Relaxed structures from a DFT study of SiH2I2 adsorbed on bare GaAs(110)

They can include metastable forms and reference structures, such as a clean host or a free molecule. Learned potentials proposed many of the starting structures, and made any amorphous part.

A slab (As30Ga30H2I2Si), relaxed in r2SCAN+rVV10 with the first 24 atoms held:
65
Lattice="11.9803 0 0 0 11.2952 0 0 0 29" pbc="T T F"
As 1.997 1.584 5
As 5.99 1.583 5.001
As 9.984 1.584 5
As 1.997 7.231 5
As 5.99 7.231 5
As 9.984 7.231 5
Ga 0 0.397 5.671
Ga 3.993 0.396 5.671
Ga 7.987 0.396 5.671
Ga 0 6.044 5.671
Ga 3.993 6.044 5.671
Ga 7.987 6.044 5.671
Ga 1.996 2.787 7.159
Ga 5.99 2.787 7.159
Ga 9.984 2.787 7.159
As 0 4.211 7.239
As 3.993 4.21 7.239
As 7.987 4.21 7.239
Ga 1.997 8.434 7.158
Ga 5.99 8.434 7.159
Ga 9.984 8.434 7.158
As 0 9.858 7.238
As 3.994 9.858 7.238
As 7.987 9.858 7.238
As 1.993 1.426 9.222
As 5.992 1.424 9.229
As 9.982 1.427 9.232
Ga 7.989 5.647 9.234
Ga 11.975 5.649 9.231
Ga 4 5.654 9.225
As 1.997 7.079 9.231
As 5.994 7.087 9.234
As 9.983 7.087 9.236
Ga 3.991 11.292 9.231
Ga 7.989 11.287 9.235
Ga 11.978 11.285 9.243
As 4.002 4.198 11.197
As 7.988 4.204 11.222
As 11.972 4.198 11.211
As 0.004 9.877 11.249
As 3.987 9.87 11.233
As 7.99 9.861 11.24
Ga 1.998 2.788 11.28
Ga 5.996 2.776 11.299
Ga 9.98 2.768 11.311
Ga 1.989 8.441 11.296
Ga 5.985 8.447 11.306
Ga 9.994 8.445 11.309
Ga 3.991 0.418 12.803
Ga 7.995 0.404 12.809
Ga 4.01 6.014 12.766
Ga 7.974 6.038 12.785
Ga 11.95 6.02 12.781
Ga 0.025 0.339 12.933
As 2.011 1.645 13.44
As 1.996 7.17 13.424
As 5.996 1.592 13.472
As 9.986 1.593 13.476
As 5.978 7.226 13.462
As 9.969 7.22 13.463
H 3.204 9.87 14.344
I 0.167 10.008 15.498
Si 2.623 9.728 15.7
H 2.858 8.417 16.326
I 3.573 0.18 17.107

A slab (As30Ga30H2I2Si), relaxed in r2SCAN+rVV10 with the first 24 atoms held:
65
Lattice="11.9803 0 0 0 11.2952 0 0 0 29" pbc="T T F"
As 1.997 1.584 5
As 5.99 1.583 5.001
As 9.984 1.584 5
As 1.997 7.231 5
As 5.99 7.231 5
As 9.984 7.231 5
Ga 0 0.397 5.671
Ga 3.993 0.396 5.671
Ga 7.987 0.396 5.671
Ga 0 6.044 5.671
Ga 3.993 6.044 5.671
Ga 7.987 6.044 5.671
Ga 1.996 2.787 7.159
Ga 5.99 2.787 7.159
Ga 9.984 2.787 7.159
As 0 4.211 7.239
As 3.993 4.21 7.239
As 7.987 4.21 7.239
Ga 1.997 8.434 7.158
Ga 5.99 8.434 7.159
Ga 9.984 8.434 7.158
As 0 9.858 7.238
As 3.994 9.858 7.238
As 7.987 9.858 7.238
Ga 3.994 0.013 9.226
Ga 11.972 0.015 9.227
As 1.994 1.446 9.242
As 5.995 1.433 9.23
As 9.975 1.441 9.232
Ga 7.981 5.629 9.243
Ga 11.971 5.638 9.236
As 2.004 7.048 9.199
As 5.994 7.073 9.225
As 9.978 7.065 9.229
Ga 7.989 11.29 9.233
Ga 4.016 5.627 9.256
Ga 1.997 8.525 11.143
As 0.005 4.184 11.228
As 7.977 4.197 11.243
As 7.981 9.845 11.217
As 4.02 9.875 11.22
As 11.96 9.875 11.203
Ga 2.044 2.777 11.342
Ga 5.973 2.769 11.314
Ga 9.975 2.761 11.329
As 4.009 4.234 11.258
Ga 5.99 8.404 11.299
Ga 9.982 8.434 11.28
Ga 4.001 0.404 12.815
Ga 7.997 0.378 12.791
Ga 7.929 6.034 12.806
Ga 11.777 5.975 12.808
Ga 0.024 0.292 12.922
As 2.01 7.005 13.095
Ga 4.186 5.689 13.215
As 2.003 1.578 13.477
As 6.013 1.567 13.475
As 9.992 1.555 13.472
As 5.996 7.285 13.474
As 9.901 7.259 13.484
H 3.227 9.513 14.552
Si 2.19 8.496 14.874
I 3.911 4.47 15.446
I 0.14 9.836 15.351
H 2.488 7.821 16.153

A slab (As30Ga30H2I2Si), relaxed in r2SCAN+rVV10 with the first 24 atoms held:
65
Lattice="11.9803 0 0 0 11.2952 0 0 0 29" pbc="T T F"
As 1.997 1.584 5
As 5.99 1.583 5.001
As 9.984 1.584 5
As 1.997 7.231 5
As 5.99 7.231 5
As 9.984 7.231 5
Ga 0 0.397 5.671
Ga 3.993 0.396 5.671
Ga 7.987 0.396 5.671
Ga 0 6.044 5.671
Ga 3.993 6.044 5.671
Ga 7.987 6.044 5.671
Ga 1.996 2.787 7.159
Ga 5.99 2.787 7.159
Ga 9.984 2.787 7.159
As 0 4.211 7.239
As 3.993 4.21 7.239
As 7.987 4.21 7.239
Ga 1.997 8.434 7.158
Ga 5.99 8.434 7.159
Ga 9.984 8.434 7.158
As 0 9.858 7.238
As 3.994 9.858 7.238
As 7.987 9.858 7.238
Ga 0 0.012 9.225
Ga 4.002 0.015 9.226
As 2 1.446 9.242
As 5.999 1.44 9.232
As 9.979 1.432 9.23
Ga 4.003 5.638 9.235
Ga 7.993 5.629 9.243
As 1.989 7.049 9.199
As 5.996 7.065 9.229
As 9.979 7.074 9.224
Ga 7.985 11.29 9.233
Ga 11.958 5.629 9.256
Ga 1.996 8.525 11.144
As 3.989 4.183 11.228
As 7.998 4.197 11.243
As 7.992 9.845 11.217
As 4.014 9.874 11.203
As 11.954 9.875 11.22
Ga 1.95 2.777 11.342
Ga 6 2.761 11.329
Ga 10.002 2.771 11.313
As 11.966 4.236 11.258
Ga 5.992 8.433 11.281
Ga 9.984 8.404 11.299
Ga 7.976 0.378 12.791
Ga 11.972 0.405 12.815
Ga 4.197 5.973 12.808
Ga 8.046 6.035 12.806
Ga 3.97 0.293 12.921
As 1.985 7.005 13.097
Ga 11.789 5.692 13.215
As 1.991 1.578 13.476
As 5.982 1.556 13.473
As 9.96 1.568 13.474
As 6.073 7.258 13.484
As 9.978 7.287 13.474
H 0.769 9.512 14.554
Si 1.806 8.496 14.876
I 0.082 4.474 15.446
I 3.856 9.834 15.353
H 1.507 7.821 16.155
